Relaxed structures from a DFT study of interstitial Na at the C core of the 30° Shockley partial in SiC (F-43m)

They can include metastable forms and reference structures, such as a clean host or a free molecule. Learned potentials proposed many of the starting structures, and made any amorphous part.

The defect in the dipole's cell (C288NaSi288, net moment 0.9 μB), relaxed in r2SCAN:
577
Lattice="16.4965 -15.1155 0.7512 15.6266 15.1155 -0.6638 0 0 12.3218" pbc="T T T"
C 9.608 7.231 -0.273
Si 20.34 5.345 -0.169
C 20.322 7.226 -0.174
Si 11.404 7.855 -0.19
Si 22.091 7.857 -0.228
C 11.423 9.749 -0.171
C 16.855 2.197 -0.056
Si 13.281 2.828 -0.089
Si 18.618 2.83 -0.082
C 13.225 4.712 -0.144
C 18.573 4.714 -0.127
Si 15.005 5.338 -0.124
C 14.987 7.225 -0.135
Si 16.766 7.849 -0.131
C 16.77 9.737 -0.106
Si 13.217 10.371 -0.11
Si 18.545 10.359 -0.124
C 18.565 12.246 -0.072
Si 16.94 0.311 0.032
C 13.266 12.262 -0.04
Si 15.063 12.897 -0.021
Si 11.71 0.304 0.072
C 13.504 -2.837 0.173
Si 20.633 -2.187 0.179
C 10.024 -0.373 0.193
C 22.52 -5.333 0.317
C 24.321 -2.76 0.332
Si 10.008 -2.264 0.253
Si 8.258 -4.828 0.377
Si 24.313 -4.68 0.386
C 8.289 -3.005 0.393
C 6.464 -5.391 0.453
Si 4.698 -2.24 0.553
Si 26.147 -2.173 0.65
C 4.727 -0.342 0.668
Si 3.038 0.322 0.744
C 31.68 -0.322 0.84
Si 29.925 0.318 0.894
C 3.236 2.211 0.913
C 26.302 -0.285 0.952
Si 5.054 2.83 0.979
Si 26.522 2.894 1.135
C 5.098 4.717 1.059
C 26.545 4.766 1.168
Si 6.905 5.326 1.191
Si 8.709 7.875 1.241
C 7.375 -0.504 1.276
C 8.789 2.142 1.324
C 24.752 2.348 1.255
C 10.525 4.702 1.329
Si 22.994 5.386 1.285
C 22.984 7.255 1.294
Si 10.574 2.812 1.39
Si 21.272 2.844 1.399
C 15.904 4.711 1.425
C 21.236 4.728 1.363
Si 12.316 5.334 1.381
Si 17.678 5.338 1.414
C 12.303 7.226 1.363
C 17.657 7.223 1.405
Si 19.431 7.847 1.377
Si 14.092 7.85 1.403
C 14.104 9.742 1.429
C 19.43 9.73 1.397
Si 15.888 10.367 1.445
C 23.087 -0.309 1.489
C 14.185 2.195 1.475
C 19.517 2.205 1.463
Si 15.957 2.825 1.473
C 15.929 12.259 1.506
Si 17.712 12.893 1.494
C 12.549 -0.328 1.641
C 17.848 -0.318 1.585
Si 9.01 0.27 1.616
Si 14.299 0.309 1.593
Si 19.603 0.319 1.55
Si 24.726 0.528 1.59
C 14.401 -12.902 1.692
Si 16.182 -12.27 1.671
C 16.231 -10.381 1.732
Si 18.016 -9.752 1.743
Si 16.224 -4.719 1.742
C 16.176 -2.835 1.693
Si 12.625 -2.213 1.719
Si 17.946 -2.203 1.686
Si 12.691 -9.736 1.78
C 12.692 -7.857 1.8
C 18.032 -7.864 1.767
Si 14.467 -7.231 1.769
Si 19.82 -7.236 1.802
C 14.448 -5.348 1.758
C 19.812 -5.346 1.782
Si 10.897 -4.742 1.825
Si 21.598 -4.711 1.829
C 10.868 -2.86 1.797
C 21.557 -2.823 1.763
Si 23.334 -2.159 1.784
C 23.415 -7.883 1.919
Si 9.139 -7.254 1.899
C 9.13 -5.386 1.916
Si 7.36 -2.308 1.861
C 25.219 -5.33 1.963
Si 5.575 -4.769 2.009
C 5.589 -2.895 2.038
Si 27.024 -4.726 2.11
Si 5.795 0.277 2.12
C 27.064 -2.833 2.185
Si 28.879 -2.216 2.259
C 2.182 -0.327 2.272
Si 0.434 0.316 2.324
C 29.026 -0.321 2.411
Si 27.293 0.324 2.501
C 5.987 2.155 2.505
C 27.377 2.226 2.645
Si 25.661 5.383 2.732
Si 7.816 2.751 2.783
Si 23.89 2.947 2.824
C 7.812 4.666 2.765
C 23.877 4.8 2.814
Si 9.607 5.324 2.841
C 9.607 7.229 2.807
C 22.164 2.225 2.939
C 13.22 4.707 2.937
Si 20.342 5.347 2.911
C 14.986 7.224 2.946
C 20.324 7.23 2.906
Si 16.767 7.85 2.949
Si 11.402 7.855 2.89
Si 22.094 7.863 2.851
C 11.419 9.751 2.91
Si 22.223 0.332 3.04
C 11.486 2.182 2.97
C 16.859 2.198 3.024
Si 13.271 2.82 2.992
Si 18.62 2.83 2.998
C 18.575 4.716 2.953
Si 15.003 5.335 2.957
C 16.775 9.74 2.973
Si 13.212 10.371 2.972
Si 18.554 10.364 2.954
C 13.255 12.263 3.043
C 18.595 12.258 3.004
C 15.202 -0.322 3.136
C 20.487 -0.31 3.118
Si 11.599 0.302 3.146
Si 16.952 0.312 3.113
Si 15.049 12.897 3.06
C 17.057 -12.904 3.2
Si 18.851 -12.271 3.211
Si 15.28 -2.206 3.223
C 9.801 -0.348 3.235
Si 13.527 -12.264 3.252
C 13.566 -10.375 3.304
C 18.904 -10.383 3.284
Si 20.699 -9.757 3.339
Si 15.345 -9.747 3.282
C 15.355 -7.861 3.305
Si 17.136 -7.232 3.304
C 11.791 -5.362 3.348
C 17.122 -5.347 3.291
Si 13.558 -4.725 3.301
Si 18.902 -4.717 3.306
C 13.519 -2.843 3.255
C 18.856 -2.832 3.251
Si 9.954 -2.225 3.325
Si 20.629 -2.194 3.265
C 10.034 -7.869 3.412
C 20.721 -7.864 3.356
Si 11.805 -7.238 3.354
Si 22.515 -7.235 3.431
C 22.522 -5.329 3.397
C 24.331 -2.749 3.409
C 6.457 -5.376 3.533
Si 8.221 -4.744 3.455
Si 24.316 -4.676 3.466
C 8.185 -2.824 3.458
Si 4.76 -2.247 3.619
Si 26.176 -2.185 3.728
C 4.937 -0.352 3.701
Si 3.134 0.305 3.8
C 31.645 -0.323 3.923
C 26.419 -0.317 4.044
Si 29.899 0.319 3.983
Si 24.772 0.527 3.955
C 3.258 2.198 3.986
Si 5.068 2.816 4.044
C 5.103 4.711 4.13
Si 26.537 2.902 4.221
C 24.781 2.342 4.341
C 26.551 4.771 4.252
Si 6.906 5.324 4.264
Si 8.708 7.875 4.32
C 8.751 2.127 4.417
C 10.517 4.693 4.41
C 21.234 4.729 4.443
Si 22.992 5.388 4.372
C 12.301 7.222 4.443
C 22.983 7.256 4.375
C 19.513 2.205 4.544
Si 10.557 2.797 4.473
Si 21.268 2.845 4.482
C 15.904 4.71 4.504
Si 12.312 5.329 4.461
Si 17.678 5.336 4.494
C 17.656 7.221 4.485
Si 14.09 7.848 4.482
Si 19.43 7.845 4.457
C 14.103 9.739 4.508
C 19.426 9.727 4.48
Si 15.888 10.366 4.522
C 23.197 -0.273 4.595
Si 19.592 0.319 4.641
C 14.185 2.194 4.551
Si 15.956 2.824 4.552
C 15.928 12.257 4.579
Si 17.709 12.893 4.561
C 12.54 -0.33 4.676
C 17.841 -0.319 4.671
Si 14.293 0.308 4.65
C 14.392 -12.901 4.773
Si 16.176 -12.268 4.751
C 16.228 -10.379 4.812
Si 18.013 -9.748 4.823
C 18.032 -7.86 4.848
C 14.449 -5.348 4.843
Si 16.224 -4.719 4.826
C 10.863 -2.862 4.844
C 16.176 -2.835 4.777
C 21.575 -2.809 4.843
Si 12.62 -2.215 4.782
Si 17.944 -2.204 4.77
Si 8.934 0.264 4.821
Si 12.694 -9.734 4.863
C 12.693 -7.855 4.884
Si 14.468 -7.23 4.852
Si 19.821 -7.231 4.882
C 19.816 -5.341 4.863
Si 10.896 -4.743 4.888
Si 21.605 -4.703 4.91
Si 23.363 -2.141 4.872
C 23.415 -7.885 4.997
Si 9.138 -7.255 4.958
C 9.13 -5.389 4.955
C 25.218 -5.33 5.044
Si 5.571 -4.776 5.096
C 5.575 -2.905 5.142
Si 7.336 -2.301 5.088
Si 27.022 -4.727 5.195
C 27.059 -2.834 5.279
Si 28.873 -2.21 5.349
C 2.179 -0.325 5.306
Si 5.715 0.292 5.331
Si 0.432 0.317 5.375
C 29.003 -0.315 5.516
Si 27.247 0.337 5.603
C 5.953 2.177 5.6
C 7.335 -0.492 5.67
C 27.377 2.23 5.732
C 7.806 4.676 5.845
Si 25.656 5.388 5.813
Si 7.795 2.769 5.864
Si 23.895 2.906 5.893
C 23.88 4.779 5.89
Si 9.605 5.326 5.92
C 9.607 7.23 5.887
Si 22.091 7.855 5.931
C 11.501 2.185 6.046
C 22.161 2.226 6.015
C 13.223 4.711 6.017
C 18.572 4.714 6.034
Si 15.004 5.336 6.037
Si 20.34 5.344 5.992
C 14.985 7.223 6.026
C 20.321 7.225 5.986
Si 16.764 7.847 6.03
Si 11.403 7.855 5.97
C 11.422 9.749 5.99
Si 18.541 10.356 6.033
Si 22.257 0.343 6.102
C 16.855 2.197 6.105
Si 13.277 2.826 6.07
Si 18.618 2.829 6.079
C 16.767 9.735 6.054
Si 13.216 10.37 6.051
C 18.558 12.243 6.083
C 13.265 12.262 6.121
Si 15.061 12.897 6.139
C 15.178 -0.32 6.216
C 20.505 -0.304 6.182
Si 11.679 0.302 6.206
Si 16.939 0.311 6.194
C 17.058 -12.904 6.273
Si 13.526 -12.265 6.336
Si 18.852 -12.271 6.282
C 13.504 -2.837 6.335
C 18.859 -2.831 6.33
Si 15.27 -2.205 6.303
Si 20.633 -2.187 6.34
C 9.982 -0.369 6.27
C 13.567 -10.376 6.387
C 18.905 -10.383 6.358
Si 20.699 -9.758 6.411
Si 15.346 -9.747 6.364
C 15.357 -7.862 6.387
C 20.721 -7.866 6.434
Si 11.799 -7.231 6.435
Si 17.137 -7.232 6.385
C 11.778 -5.35 6.43
C 17.124 -5.347 6.372
Si 13.551 -4.72 6.382
Si 18.904 -4.716 6.387
Si 9.998 -2.257 6.392
C 10.024 -7.852 6.494
Si 22.515 -7.237 6.51
C 22.52 -5.332 6.478
Si 8.255 -4.828 6.522
Si 24.313 -4.68 6.547
C 8.28 -3.004 6.501
C 24.321 -2.76 6.493
C 6.462 -5.393 6.611
Si 4.689 -2.249 6.689
Si 26.147 -2.173 6.812
C 4.689 -0.348 6.751
Si 3.011 0.322 6.88
C 31.679 -0.322 7.001
C 26.303 -0.285 7.114
Si 29.924 0.318 7.055
C 3.232 2.211 7.07
Si 5.049 2.843 7.12
C 5.096 4.723 7.215
Si 26.523 2.895 7.297
C 26.545 4.767 7.331
Si 6.905 5.326 7.347
C 7.348 -0.495 7.369
C 24.752 2.348 7.417
Si 22.994 5.387 7.447
Si 8.709 7.875 7.401
C 8.788 2.154 7.472
Si 10.578 2.818 7.546
C 10.526 4.705 7.488
C 21.236 4.729 7.524
Si 12.318 5.336 7.541
C 12.304 7.227 7.524
C 22.983 7.257 7.456
Si 19.43 7.845 7.537
C 14.182 2.195 7.634
C 19.516 2.205 7.624
Si 15.955 2.824 7.633
Si 21.271 2.844 7.56
C 15.903 4.711 7.585
Si 17.677 5.337 7.574
C 17.656 7.222 7.565
Si 14.092 7.851 7.564
C 14.104 9.742 7.59
C 19.426 9.728 7.556
Si 15.889 10.367 7.605
C 17.847 -0.318 7.746
C 23.088 -0.309 7.651
Si 9.024 0.291 7.691
Si 14.287 0.31 7.748
Si 19.602 0.319 7.711
C 15.931 12.259 7.667
Si 17.714 12.892 7.653
Si 16.182 -12.27 7.832
Si 17.946 -2.203 7.848
C 12.528 -0.324 7.787
Si 24.726 0.529 7.752
C 14.4 -12.902 7.853
C 16.231 -10.382 7.893
Si 18.016 -9.752 7.904
Si 12.691 -9.736 7.942
C 18.033 -7.864 7.928
Si 14.467 -7.23 7.93
C 14.448 -5.347 7.92
C 19.812 -5.346 7.944
Si 16.223 -4.719 7.904
C 16.175 -2.834 7.854
C 21.558 -2.823 7.925
Si 7.346 -2.348 7.948
Si 12.616 -2.209 7.875
Si 23.334 -2.159 7.946
C 12.692 -7.855 7.962
Si 19.82 -7.235 7.963
Si 10.891 -4.734 7.983
Si 21.599 -4.711 7.99
C 10.853 -2.848 7.95
C 23.415 -7.884 8.08
Si 9.136 -7.247 8.059
C 9.123 -5.374 8.073
C 25.219 -5.33 8.124
Si 5.569 -4.773 8.164
C 5.577 -2.896 8.184
Si 5.668 0.321 8.159
Si 27.024 -4.726 8.27
C 27.065 -2.833 8.347
Si 28.88 -2.216 8.421
C 2.187 -0.326 8.431
Si 0.435 0.316 8.485
C 29.028 -0.322 8.574
Si 27.294 0.324 8.663
C 5.976 2.159 8.653
C 27.378 2.226 8.806
Si 7.82 2.758 8.932
C 7.813 4.665 8.927
Si 25.661 5.386 8.893
Si 23.89 2.948 8.985
C 23.877 4.801 8.975
Si 9.61 5.326 9.001
C 9.608 7.229 8.968
Si 22.093 7.866 9.011
C 11.487 2.189 9.13
C 22.164 2.226 9.1
C 13.221 4.71 9.098
C 18.574 4.716 9.114
Si 15.004 5.337 9.118
Si 20.342 5.348 9.071
C 14.987 7.225 9.106
C 20.323 7.231 9.066
Si 11.403 7.857 9.051
Si 16.767 7.85 9.11
C 16.776 9.741 9.134
C 11.419 9.752 9.071
Si 13.214 10.372 9.133
Si 18.555 10.363 9.115
Si 22.223 0.332 9.201
C 16.857 2.198 9.184
Si 13.273 2.823 9.152
Si 18.619 2.831 9.159
C 13.258 12.264 9.205
C 18.599 12.258 9.165
Si 15.054 12.897 9.222
C 15.194 -0.321 9.293
C 20.487 -0.31 9.279
Si 11.6 0.31 9.302
Si 16.948 0.312 9.272
C 17.058 -12.905 9.361
Si 13.528 -12.265 9.413
Si 18.851 -12.272 9.372
C 18.905 -10.384 9.445
Si 15.346 -9.747 9.443
C 13.512 -2.84 9.414
C 18.856 -2.833 9.412
Si 15.275 -2.205 9.382
Si 20.629 -2.194 9.426
C 9.797 -0.326 9.406
C 13.567 -10.376 9.466
Si 20.699 -9.757 9.5
C 15.355 -7.861 9.466
C 20.721 -7.864 9.517
Si 11.804 -7.234 9.514
Si 17.136 -7.232 9.465
C 11.786 -5.355 9.508
C 17.122 -5.347 9.452
Si 13.555 -4.722 9.46
Si 18.902 -4.718 9.467
Si 9.952 -2.214 9.486
C 10.032 -7.863 9.572
Si 22.516 -7.236 9.592
C 22.522 -5.329 9.558
Si 8.214 -4.734 9.615
Si 24.317 -4.676 9.627
C 8.165 -2.797 9.613
C 24.331 -2.75 9.57
Na 7.38 -0.363 9.634
C 6.452 -5.369 9.693
Si 4.761 -2.247 9.778
Si 26.177 -2.185 9.889
C 4.949 -0.34 9.851
Si 3.136 0.306 9.966
C 31.654 -0.323 10.088
Si 29.903 0.318 10.146
Si 24.773 0.527 10.116
C 3.258 2.198 10.147
C 26.419 -0.317 10.206
Si 5.065 2.817 10.207
C 5.104 4.709 10.291
Si 26.537 2.902 10.382
C 26.551 4.772 10.411
Si 6.907 5.322 10.428
C 24.781 2.342 10.502
Si 22.992 5.39 10.533
C 22.982 7.259 10.535
Si 8.709 7.875 10.481
C 8.765 2.135 10.595
Si 10.572 2.811 10.636
Si 21.267 2.846 10.643
C 10.521 4.7 10.573
C 21.234 4.73 10.604
Si 12.317 5.334 10.622
C 12.303 7.225 10.604
C 17.657 7.223 10.646
Si 14.092 7.85 10.644
Si 19.43 7.845 10.619
C 19.426 9.728 10.642
C 14.186 2.196 10.712
C 19.513 2.206 10.704
Si 15.957 2.824 10.712
C 15.905 4.711 10.665
Si 17.678 5.337 10.655
C 14.105 9.741 10.669
Si 15.89 10.367 10.684
C 15.934 12.259 10.741
Si 17.718 12.894 10.727
C 12.537 -0.327 10.84
C 17.839 -0.318 10.83
C 23.197 -0.273 10.756
Si 14.293 0.309 10.811
Si 19.591 0.319 10.801
C 14.394 -12.902 10.934
Si 16.178 -12.269 10.913
C 16.174 -2.835 10.936
Si 12.618 -2.212 10.943
Si 17.943 -2.203 10.93
C 16.229 -10.38 10.974
Si 12.694 -9.733 11.023
Si 18.015 -9.749 10.985
C 12.693 -7.854 11.043
C 18.033 -7.861 11.009
Si 14.468 -7.229 11.012
Si 19.821 -7.233 11.044
C 14.448 -5.347 11.001
C 19.816 -5.341 11.024
Si 10.892 -4.738 11.05
Si 16.223 -4.719 10.985
C 10.855 -2.855 11.008
C 21.575 -2.809 11.004
Si 23.363 -2.141 11.033
Si 9.136 -7.249 11.119
C 9.124 -5.377 11.118
Si 21.605 -4.704 11.071
Si 9.074 0.319 11.11
C 23.416 -7.886 11.158
C 25.218 -5.33 11.205
Si 5.569 -4.775 11.262
C 5.573 -2.899 11.315
Si 7.34 -2.338 11.323
Si 27.022 -4.727 11.356
C 27.059 -2.834 11.44
Si 28.874 -2.21 11.509
C 2.201 -0.324 11.48
Si 0.445 0.316 11.542
Si 5.705 0.312 11.574
C 29.004 -0.315 11.677
Si 27.248 0.337 11.763
C 5.956 2.186 11.767
C 7.361 -0.483 11.901
C 27.378 2.23 11.892
Si 7.8 2.773 12.043
C 7.808 4.677 12.01
C 23.88 4.779 12.05
Si 25.656 5.388 11.972
Si 23.895 2.906 12.053
Si 9.607 5.328 12.085
C 11.506 2.185 12.212
C 22.161 2.227 12.175
C 20.504 -0.304 12.342
Si 22.257 0.343 12.263
C 17.062 -12.905 12.436
Si 18.856 -12.272 12.448
C 15.18 -0.32 12.376
Si 13.526 -12.265 12.497
C 13.568 -10.376 12.547
C 18.906 -10.384 12.52
Si 15.346 -9.748 12.524
C 15.356 -7.862 12.546
Si 17.137 -7.232 12.546
C 17.124 -5.347 12.532
Si 13.551 -4.72 12.541
Si 18.904 -4.716 12.547
C 18.859 -2.831 12.49
Si 15.27 -2.205 12.463
Si 20.701 -9.763 12.577
C 20.722 -7.868 12.596
Si 11.8 -7.232 12.594
C 11.778 -5.351 12.588
C 10.023 -7.852 12.652
Si 22.515 -7.238 12.672
